Simulation summary

[r2SCAN] NaBaScWO6 (F-43m, #216): net magnetization = 0.0 Bohr magnetons per atom